At the HSE level, InGa2O3N (C2/m) shows a calculated min. direct gap of 3.08 eV, a calculated SOC-corrected band gap of 2.78 eV, a crystallographic density D_x of 6.49 g/cm3 and an E_compound − E_competing phases of 30 meV/atom.

At the r²SCAN level, AgPSe (Pnma) shows a formation energy from the elements of -0.08 eV atom⁻¹.